Relaxed structures from a DFT study of O on As's site at the As core of the 30° Shockley partial in AlAs (F-43m)

They can include metastable forms and reference structures, such as a clean host or a free molecule. Learned potentials proposed many of the starting structures, and made any amorphous part.

The defect in the dipole's cell (Al288As287O, charge -1), relaxed in r2SCAN:
576
Lattice="21.4726 -19.6914 0.9582 20.3661 19.6914 -0.876 0 0 16.0645" pbc="T T T"
As 12.511 9.409 -0.377
Al 14.845 10.227 -0.253
Al 28.782 10.291 -0.307
As 17.213 6.14 -0.207
As 24.195 6.143 -0.174
Al 19.537 6.951 -0.172
Al 26.506 6.972 -0.228
As 19.509 9.408 -0.184
As 26.477 9.433 -0.229
Al 21.829 10.225 -0.177
As 14.873 12.692 -0.225
Al 24.141 13.504 -0.168
Al 24.264 3.685 -0.119
As 21.827 12.682 -0.139
Al 17.206 13.511 -0.148
As 17.274 15.971 -0.057
As 24.17 15.956 -0.089
Al 15.177 0.432 0.016
Al 22.078 0.405 0.025
Al 19.611 16.805 -0.031
As 12.863 -0.365 0.075
Al 26.912 -2.863 0.221
Al 13.429 -2.675 0.199
As 29.342 -6.962 0.383
As 31.692 -3.6 0.371
Al 31.669 -6.087 0.475
Al 10.552 -5.816 0.485
O 10.22 -3.966 0.491
As 8.383 -6.95 0.609
Al 6.111 -2.906 0.737
Al 34.046 -2.816 0.83
As 6.239 -0.449 0.884
Al 3.987 0.412 0.949
As 41.263 -0.424 1.085
Al 38.97 0.413 1.142
As 34.208 -0.37 1.231
As 4.258 2.865 1.211
Al 6.641 3.607 1.292
As 6.669 6.092 1.383
Al 34.541 3.767 1.479
As 34.578 6.222 1.513
As 32.235 3.033 1.637
Al 9.005 6.908 1.55
Al 11.343 10.256 1.608
As 11.423 2.763 1.677
As 13.697 6.117 1.708
Al 29.955 7.037 1.659
As 29.931 9.487 1.68
As 9.517 -0.728 1.785
Al 13.732 3.649 1.79
Al 27.727 3.695 1.828
As 20.704 6.131 1.843
As 27.666 6.159 1.772
Al 16.026 6.944 1.789
Al 23.022 6.947 1.834
As 16.016 9.407 1.768
As 22.985 9.401 1.827
Al 18.343 10.227 1.823
Al 25.299 10.218 1.79
As 25.27 12.665 1.829
As 30.081 -0.428 1.918
As 18.455 2.861 1.887
As 25.425 2.864 1.893
Al 20.774 3.675 1.901
As 18.36 12.688 1.862
Al 20.684 13.511 1.881
Al 23.069 16.804 1.949
As 23.262 -0.422 2.034
Al 18.596 0.409 2.035
Al 25.567 0.406 2.002
As 20.744 15.97 1.971
Al 9.584 -3.104 2.115
As 16.281 -0.404 2.071
Al 11.617 0.314 2.101
As 18.757 -16.813 2.213
Al 21.077 -15.991 2.177
Al 21.143 -6.151 2.246
As 21.084 -3.693 2.174
Al 16.429 -2.854 2.185
Al 23.403 -2.877 2.179
As 21.144 -13.528 2.252
Al 16.525 -12.681 2.309
Al 23.472 -12.716 2.262
As 23.493 -10.253 2.284
As 16.529 -10.225 2.332
Al 18.845 -9.421 2.284
Al 25.825 -9.448 2.328
As 18.823 -6.961 2.261
As 25.815 -6.983 2.295
Al 14.144 -6.156 2.313
As 14.085 -3.689 2.279
As 28.1 -3.694 2.269
Al 30.422 -2.831 2.307
Al 32.21 0.678 2.303
Al 11.847 -9.326 2.416
As 11.79 -6.828 2.396
Al 28.142 -6.155 2.366
As 30.496 -10.296 2.468
As 32.838 -6.952 2.514
Al 7.199 -6.201 2.635
Al 35.18 -6.159 2.731
As 7.277 -3.777 2.672
As 35.239 -3.696 2.82
Al 37.595 -2.883 2.918
Al 7.593 0.258 2.867
As 2.865 -0.424 2.971
Al 0.57 0.413 3.036
As 37.81 -0.427 3.127
Al 35.511 0.381 3.222
As 7.831 2.738 3.299
As 35.66 2.867 3.446
Al 33.415 7.052 3.523
Al 10.172 3.562 3.607
As 10.18 6.055 3.592
As 12.51 9.408 3.641
Al 31.143 3.84 3.676
As 31.098 6.277 3.663
Al 12.503 6.927 3.692
Al 28.769 10.26 3.711
As 14.944 2.852 3.83
As 28.89 2.867 3.824
As 17.209 6.131 3.811
As 24.19 6.135 3.84
Al 19.535 6.948 3.845
Al 26.501 6.962 3.786
As 19.511 9.407 3.832
As 26.465 9.416 3.787
Al 14.842 10.231 3.764
Al 21.833 10.227 3.84
As 14.866 12.699 3.793
As 21.949 2.856 3.917
Al 17.27 3.673 3.88
Al 24.257 3.678 3.893
As 21.838 12.687 3.88
Al 17.2 13.513 3.873
Al 24.154 13.511 3.856
As 24.232 15.969 3.924
As 19.788 -0.418 4.037
As 26.694 -0.422 4.042
Al 22.091 0.4 4.026
Al 28.997 0.387 3.962
As 17.261 15.975 3.97
Al 19.597 16.805 3.991
Al 15.079 0.405 4.074
As 22.229 -16.814 4.177
Al 17.6 -15.991 4.235
Al 24.57 -16.002 4.181
As 17.585 -3.692 4.191
As 24.579 -3.704 4.208
Al 19.902 -2.872 4.163
Al 26.901 -2.871 4.244
As 12.763 -0.42 4.185
As 17.666 -13.524 4.302
As 24.633 -13.537 4.27
Al 19.984 -12.708 4.265
Al 26.975 -12.74 4.331
As 27 -10.266 4.348
As 20.001 -10.245 4.289
Al 15.356 -9.408 4.339
Al 22.324 -9.433 4.287
As 15.325 -6.953 4.313
As 22.308 -6.972 4.262
Al 24.635 -6.163 4.288
Al 17.644 -6.15 4.259
Al 12.898 -2.861 4.298
As 13.031 -10.179 4.398
As 29.345 -6.958 4.398
As 10.61 -3.687 4.367
As 31.706 -3.591 4.382
Al 29.333 -9.439 4.45
Al 10.689 -6.133 4.498
Al 31.674 -6.083 4.488
As 8.389 -6.989 4.616
Al 6.199 -2.905 4.739
Al 34.084 -2.846 4.833
As 6.384 -0.449 4.906
Al 32.278 0.678 4.892
Al 4.075 0.4 4.974
As 41.22 -0.421 5.102
Al 38.923 0.416 5.172
As 4.268 2.861 5.226
As 34.413 -0.435 5.265
Al 6.632 3.636 5.28
As 6.667 6.111 5.386
Al 34.561 3.777 5.47
As 34.579 6.231 5.512
Al 9.004 6.918 5.563
Al 11.343 10.26 5.624
As 11.393 2.777 5.707
As 32.276 3.011 5.655
As 13.692 6.113 5.727
Al 29.945 7.025 5.692
As 29.929 9.465 5.703
Al 13.732 3.643 5.807
Al 27.714 3.689 5.818
As 27.656 6.148 5.786
Al 16.025 6.941 5.805
Al 23.026 6.948 5.849
As 16.015 9.405 5.781
As 22.989 9.403 5.844
Al 18.345 10.225 5.838
Al 25.304 10.218 5.807
As 25.293 12.669 5.848
As 18.467 2.861 5.9
As 25.413 2.858 5.905
Al 20.782 3.676 5.916
As 20.709 6.133 5.858
As 18.363 12.687 5.875
Al 20.688 13.511 5.896
As 16.338 -0.421 6.041
As 30.276 -0.361 5.961
Al 18.63 0.409 6.029
Al 25.533 0.4 6.029
As 20.757 15.971 5.977
Al 23.085 16.806 5.954
As 23.237 -0.429 6.054
As 18.744 -16.811 6.231
Al 21.069 -15.99 6.192
As 21.07 -3.696 6.185
Al 16.42 -2.873 6.194
Al 23.391 -2.883 6.193
As 21.138 -13.526 6.268
Al 16.525 -12.677 6.319
Al 23.468 -12.712 6.275
As 16.52 -10.22 6.339
As 23.492 -10.248 6.3
Al 18.838 -9.418 6.297
Al 25.826 -9.442 6.345
As 18.811 -6.961 6.271
As 25.821 -6.974 6.312
Al 14.17 -6.166 6.34
Al 21.132 -6.153 6.259
As 14.123 -3.714 6.255
As 28.124 -3.673 6.281
Al 30.452 -2.794 6.318
Al 11.637 0.37 6.259
Al 11.885 -9.445 6.449
As 11.875 -7.007 6.447
Al 28.151 -6.14 6.38
As 30.496 -10.29 6.483
As 32.834 -6.949 6.531
Al 9.548 -3.015 6.582
Al 7.238 -6.217 6.654
As 7.245 -3.779 6.743
Al 35.176 -6.156 6.756
As 35.226 -3.692 6.861
Al 37.578 -2.872 6.945
As 2.859 -0.419 6.953
Al 0.567 0.416 7.022
Al 7.369 0.408 7.02
As 37.755 -0.409 7.176
As 9.549 -0.628 7.29
Al 35.458 0.453 7.306
As 7.782 2.838 7.328
As 35.651 2.919 7.475
Al 10.166 3.591 7.643
As 10.173 6.076 7.611
Al 33.424 7.005 7.553
Al 31.118 3.766 7.669
As 31.107 6.216 7.672
Al 12.504 6.935 7.709
As 12.511 9.414 7.656
Al 28.767 10.244 7.729
As 14.97 2.857 7.839
As 28.852 2.884 7.832
As 17.218 6.141 7.826
Al 26.498 6.95 7.805
As 19.513 9.412 7.849
As 26.464 9.405 7.805
Al 14.846 10.229 7.779
As 14.873 12.694 7.806
Al 29.027 0.434 7.914
As 21.952 2.855 7.935
Al 17.287 3.685 7.89
Al 24.261 3.677 7.912
As 24.187 6.133 7.858
Al 19.542 6.954 7.86
Al 21.834 10.229 7.856
As 21.839 12.687 7.896
Al 17.205 13.513 7.884
Al 24.157 13.506 7.87
As 26.727 -0.416 8.03
As 17.277 15.974 7.975
As 24.197 15.961 7.954
Al 19.615 16.806 8.003
As 12.996 -0.468 8.132
As 19.783 -0.418 8.06
Al 15.236 0.413 8.052
Al 22.084 0.399 8.051
As 22.228 -16.813 8.188
Al 24.567 -15.997 8.196
As 17.592 -3.694 8.206
As 24.584 -3.699 8.218
Al 19.902 -2.873 8.182
Al 17.602 -15.978 8.257
As 17.66 -13.512 8.321
As 24.631 -13.533 8.281
Al 19.981 -12.702 8.283
Al 26.974 -12.743 8.35
As 19.995 -10.239 8.305
Al 22.321 -9.43 8.303
As 15.34 -6.969 8.343
As 22.304 -6.969 8.276
Al 17.649 -6.151 8.283
Al 24.634 -6.16 8.303
Al 12.999 -2.93 8.293
Al 26.908 -2.867 8.251
As 26.999 -10.269 8.365
As 13.049 -10.24 8.45
Al 15.359 -9.424 8.363
As 29.341 -6.959 8.414
As 31.691 -3.597 8.403
Al 29.33 -9.439 8.467
Al 10.738 -6.29 8.5
Al 31.669 -6.085 8.506
As 10.76 -3.882 8.514
As 8.4 -7.01 8.642
Al 6.139 -2.894 8.781
Al 34.046 -2.813 8.861
As 6.173 -0.43 8.964
Al 3.926 0.428 9.02
As 41.252 -0.421 9.105
Al 38.962 0.417 9.167
As 34.207 -0.366 9.261
As 4.238 2.877 9.254
Al 6.609 3.653 9.338
As 6.658 6.123 9.42
Al 34.537 3.775 9.52
As 34.569 6.231 9.566
Al 9.001 6.922 9.589
Al 11.343 10.261 9.641
As 11.445 2.81 9.699
As 32.233 3.033 9.672
As 13.708 6.135 9.739
Al 29.95 7.012 9.694
As 29.934 9.453 9.716
Al 13.764 3.673 9.812
As 27.661 6.143 9.806
Al 16.037 6.954 9.82
As 16.021 9.416 9.799
Al 25.309 10.227 9.821
As 9.611 -0.641 9.872
As 18.469 2.864 9.917
As 25.422 2.857 9.926
Al 20.784 3.681 9.932
Al 27.724 3.684 9.861
As 20.711 6.137 9.874
Al 23.028 6.953 9.866
As 22.994 9.409 9.859
Al 18.348 10.232 9.855
As 18.362 12.693 9.892
As 25.307 12.68 9.86
Al 20.687 13.514 9.912
As 30.08 -0.427 9.953
Al 25.565 0.401 10.035
As 20.753 15.972 10.004
Al 23.082 16.804 9.994
As 16.355 -0.418 10.088
As 23.26 -0.425 10.067
Al 11.802 0.39 10.07
Al 18.641 0.412 10.063
As 18.752 -16.809 10.244
Al 21.072 -15.987 10.208
As 21.084 -3.694 10.198
Al 16.442 -2.872 10.214
Al 23.402 -2.88 10.208
As 21.139 -13.524 10.281
Al 16.518 -12.678 10.346
Al 23.468 -12.713 10.292
As 23.489 -10.25 10.314
Al 18.837 -9.419 10.319
As 18.814 -6.961 10.296
As 25.812 -6.983 10.327
Al 21.135 -6.152 10.279
As 14.152 -3.722 10.306
As 28.097 -3.694 10.301
Al 30.42 -2.831 10.339
Al 32.21 0.679 10.338
As 16.518 -10.222 10.37
Al 25.823 -9.449 10.363
Al 14.181 -6.174 10.364
Al 28.14 -6.155 10.398
As 30.494 -10.286 10.501
Al 11.895 -9.467 10.49
As 11.895 -7.037 10.502
As 32.837 -6.948 10.546
Al 9.611 -3.03 10.555
Al 7.252 -6.193 10.671
As 7.283 -3.749 10.748
Al 35.18 -6.156 10.762
As 35.238 -3.693 10.85
Al 37.593 -2.88 10.948
Al 7.516 0.347 10.912
As 2.804 -0.423 11.014
Al 0.527 0.419 11.068
As 37.808 -0.424 11.156
Al 35.509 0.383 11.254
As 7.83 2.788 11.329
As 35.658 2.869 11.483
As 10.183 6.065 11.622
Al 33.416 7.052 11.601
Al 10.193 3.575 11.651
Al 31.143 3.84 11.714
As 31.099 6.275 11.704
Al 12.507 6.934 11.724
As 12.511 9.414 11.672
Al 28.771 10.257 11.736
As 17.218 6.14 11.842
Al 26.502 6.962 11.817
As 26.468 9.415 11.818
Al 14.844 10.234 11.796
As 14.865 12.701 11.824
As 14.964 2.859 11.854
As 28.889 2.867 11.86
Al 17.284 3.683 11.906
Al 24.259 3.68 11.926
As 24.192 6.137 11.873
Al 19.542 6.955 11.876
As 19.516 9.413 11.864
Al 21.838 10.233 11.871
As 21.845 12.693 11.907
Al 17.199 13.514 11.903
Al 24.162 13.522 11.878
Al 28.995 0.387 11.998
As 21.952 2.859 11.95
As 17.257 15.975 11.999
As 24.256 15.979 11.972
Al 19.592 16.806 12.02
As 12.883 -0.438 12.128
As 19.8 -0.415 12.082
As 26.692 -0.422 12.077
Al 15.16 0.41 12.058
Al 22.1 0.404 12.064
As 22.218 -16.81 12.211
Al 24.557 -15.99 12.228
As 17.625 -3.695 12.216
As 24.578 -3.703 12.241
Al 19.93 -2.869 12.198
Al 17.597 -15.988 12.269
As 17.664 -13.521 12.336
As 24.627 -13.528 12.304
Al 19.983 -12.706 12.299
As 19.999 -10.243 12.322
Al 22.323 -9.432 12.321
As 22.307 -6.971 12.295
Al 17.653 -6.151 12.309
Al 24.635 -6.163 12.322
Al 12.947 -2.889 12.279
Al 26.9 -2.871 12.277
Al 26.972 -12.74 12.383
As 26.999 -10.266 12.387
Al 15.358 -9.411 12.392
As 15.335 -6.957 12.383
As 29.344 -6.956 12.431
As 31.705 -3.59 12.415
As 13.034 -10.181 12.527
Al 29.332 -9.437 12.488
Al 10.735 -6.208 12.505
Al 31.673 -6.082 12.521
As 10.711 -3.793 12.639
As 8.407 -6.994 12.658
Al 6.223 -2.854 12.804
Al 34.083 -2.847 12.865
As 6.316 -0.401 12.938
Al 32.28 0.678 12.927
Al 4.027 0.41 12.999
As 41.204 -0.421 13.142
Al 38.912 0.415 13.208
As 34.416 -0.437 13.298
As 4.26 2.867 13.261
Al 6.641 3.604 13.351
As 6.672 6.09 13.431
Al 34.563 3.774 13.514
As 34.586 6.227 13.572
Al 9.007 6.909 13.602
As 11.414 2.773 13.721
As 32.277 3.011 13.692
Al 29.951 7.045 13.728
As 29.932 9.493 13.741
Al 11.343 10.258 13.657
Al 13.733 3.647 13.825
As 13.698 6.117 13.755
As 27.663 6.162 13.82
Al 16.027 6.945 13.834
As 16.016 9.408 13.812
Al 25.303 10.22 13.836
As 18.468 2.868 13.934
As 25.417 2.865 13.939
Al 20.785 3.68 13.949
Al 27.718 3.699 13.852
As 20.711 6.136 13.891
Al 23.027 6.95 13.882
As 22.99 9.404 13.876
Al 18.345 10.226 13.869
As 18.362 12.687 13.904
As 25.279 12.668 13.872
Al 20.686 13.511 13.922
As 9.519 -0.836 14.016
As 30.277 -0.361 13.996
As 20.746 15.97 14.005
Al 23.071 16.807 13.978
As 16.334 -0.404 14.088
As 23.239 -0.424 14.095
Al 11.6 0.318 14.077
Al 18.632 0.418 14.071
Al 25.535 0.406 14.066
Al 21.064 -15.988 14.228
As 21.081 -3.692 14.227
Al 16.497 -2.851 14.212
Al 23.399 -2.879 14.231
As 18.741 -16.812 14.263
As 21.139 -13.525 14.3
Al 23.467 -12.71 14.313
As 23.493 -10.246 14.332
Al 18.845 -9.419 14.337
As 18.823 -6.96 14.316
As 25.823 -6.973 14.345
Al 21.142 -6.15 14.297
As 14.191 -3.708 14.25
As 28.124 -3.672 14.315
Al 16.53 -12.677 14.361
As 16.529 -10.221 14.386
Al 25.827 -9.441 14.382
Al 14.159 -6.165 14.401
Al 28.152 -6.14 14.414
Al 30.452 -2.794 14.352
As 30.496 -10.296 14.516
Al 11.857 -9.332 14.551
As 32.834 -6.95 14.563
As 11.809 -6.842 14.607
Al 7.211 -6.202 14.679
Al 35.176 -6.157 14.789
As 7.284 -3.774 14.802
As 35.225 -3.694 14.893
Al 9.637 -3.095 14.911
Al 37.578 -2.875 14.977
As 2.842 -0.421 14.986
Al 7.62 0.277 15.029
Al 0.559 0.417 15.06
As 37.759 -0.414 15.216
Al 35.461 0.444 15.342
As 7.831 2.758 15.365
As 35.658 2.906 15.509
As 10.183 6.056 15.641
Al 33.417 7.036 15.594
Al 10.178 3.561 15.671
Al 31.121 3.776 15.702
As 31.109 6.23 15.706
Al 12.504 6.929 15.74
Al 29.03 0.44 15.947
As 14.956 2.871 15.871
As 28.856 2.892 15.865
Al 17.281 3.684 15.923
As 21.953 2.861 15.97
As 19.77 -0.412 16.106
As 26.731 -0.411 16.064
As 22.228 -16.812 16.22
Al 24.57 -15.998 16.231
Al 19.913 -2.866 16.224
Al 17.605 -15.983 16.292
As 24.633 -13.534 16.316
Al 19.987 -12.705 16.318
As 20.005 -10.242 16.339
Al 22.328 -9.43 16.338
As 22.313 -6.969 16.311
Al 24.64 -6.157 16.337
Al 17.658 -6.144 16.321
As 17.599 -3.684 16.253
As 24.588 -3.696 16.256
As 17.669 -13.518 16.355
Al 26.98 -12.753 16.388
As 27.001 -10.276 16.399
Al 15.363 -9.414 16.402
As 15.343 -6.956 16.388
As 13.04 -10.191 16.502
Al 29.332 -9.444 16.5
